Calculated properties

Sc4PdPt2Ga (R-3m), +1.5% uniaxial strain along [0001], other dimensions held by SevenNet-0 (machine-learned potential) => energy relative to the unstrained structure 1.432 meV per atom, uniaxial stress σ (positive in tension) 1.519 GPa
PtIn2GeO6 (R3), +3.6% [0001] uniaxial strain by HSE => energy relative to the unstrained structure 6.216 meV per atom, uniaxial stress σ (positive in tension) 4.963 GPa
NiCu3Ru5 (Imm2), +1% biaxial strain parallel to (001) by MACE-MPA-0 (machine-learned potential) => energy relative to the unstrained structure 3.179 meV per atom, mean biaxial stress (tension positive) 3.860 GPa
K2ZrTiO6 (Cm), +1.6% uniaxial strain along [100] by r²SCAN => energy relative to the unstrained structure 1.100 meV per atom, uniaxial stress σ (positive in tension) 1.639 GPa
W2CrSe4Te2 (P3m1), +0.75% biaxial strain parallel to (0001) by rev-vdW-DF2 => energy relative to the unstrained structure 1.435 meV per atom, mean biaxial stress (tension positive) 1.410 GPa
Rb2KAs (P63/mmc), +1% biaxial strain parallel to (0001), zero out-of-plane strain by r²SCAN => energy relative to the unstrained structure 0.812 meV per atom, mean biaxial stress (tension positive) 0.336 GPa
Ca2Rh3Zn (R-3m), +1% uniaxial strain along [0001] by PET-MAD-S 1.6 (machine-learned potential) => energy relative to the unstrained structure 0.837 meV per atom, uniaxial stress σ (positive in tension) 1.572 GPa
PtNi3Si4 (Cmc21), +2.25% shear strain between [100] and [010] by GFN1-xTB (tight binding) (remark: doubtful: it relaxed to a cell whose proportions differ from the given one's by over 8%) => energy relative to the unstrained structure 0.464 meV per atom, shear stress τ 0.478 GPa
CaPb3 (Pm-3m), -1% biaxial strain parallel to (001) by PET-OMat-S (machine-learned potential) => energy relative to the unstrained structure 0.406 meV per atom, mean biaxial stress (tension positive) -0.211 GPa
silicon-III, +3.6% [001] uniaxial strain by LDA => energy relative to the unstrained structure 12.04 meV per atom, uniaxial stress σ (positive in tension) 5.962 GPa
NbIr (P4/mmm), -2% uniaxial strain along [001] by GGA-PBEsol (remark: doubtful) => energy relative to the unstrained structure 7.302 meV per atom
4H-Ge (P63/mmc), +3% uniaxial strain along [0001] by LDA => energy relative to the unstrained structure 8.761 meV per atom, uniaxial stress σ (positive in tension) 4.142 GPa
HgP2 (P63/mmc), +1% biaxial strain parallel to (0001) by r2SCAN+D3(BJ) => energy relative to the unstrained structure 1.855 meV per atom, mean biaxial stress (tension positive) 1.341 GPa
HfCoGe (Pnma), +1.2% biaxial strain parallel to (001) by GGA-PBEsol => energy relative to the unstrained structure 3.420 meV per atom, mean biaxial stress (tension positive) 3.030 GPa
CuAl2-type AgIn2, +0.75% [001] uniaxial strain by HISS (remark: doubtful: the k-mesh, or the interpolation on it, may be too coarse) => energy relative to the unstrained structure 0.292 meV per atom, uniaxial stress σ (positive in tension) 0.388 GPa
CsTcF6 (R-3m), +1.5% biaxial strain parallel to (0001) by PET-OMat-S (machine-learned potential) => energy relative to the unstrained structure 0.444 meV per atom, mean biaxial stress (tension positive) 0.213 GPa
L12 PdCu3 (Pm-3m), -1.5% uniaxial strain along [110] by OFR2 => energy relative to the unstrained structure 2.001 meV per atom, uniaxial stress σ (positive in tension) -2.655 GPa
Pd6Se (R-3m), +2% [1-100] uniaxial strain by GFN1-xTB (tight binding) => energy relative to the unstrained structure 0.461 meV per atom, uniaxial stress σ (positive in tension) 0.183 GPa
SiGe4C3 (I-42m), +3% biaxial strain parallel to (100) by r²SCAN => energy relative to the unstrained structure 21.31 meV per atom, mean biaxial stress (tension positive) 7.820 GPa
TaNbN2 (P-3m1), +1.5% biaxial strain parallel to (11-20) by PET-OMat-S (machine-learned potential) => energy relative to the unstrained structure 9.695 meV per atom, mean biaxial stress (tension positive) 9.263 GPa
GaBN2 (P3m1), -2% biaxial strain parallel to (0001) by MACE-MPA-0 (machine-learned potential) => energy relative to the unstrained structure 9.589 meV per atom, mean biaxial stress (tension positive) -9.138 GPa
TeSe3O (P1), -1.5% biaxial strain parallel to (001) by GGA-PBEsol => energy relative to the unstrained structure 2.094 meV per atom, mean biaxial stress (tension positive) -0.978 GPa
Cd3Hg2S3Te2 (I-4m2), +1.2% uniaxial strain along [001] by r²SCAN => energy relative to the unstrained structure 0.258 meV per atom, uniaxial stress σ (positive in tension) 0.276 GPa
Mn2O3 (R-3), -3% biaxial strain in the (0001) plane, other dimensions held by SevenNet-l3i5 (machine-learned potential) (remark: doubtful) => energy relative to the unstrained structure 24.55 meV per atom, mean biaxial stress (tension positive) -14.23 GPa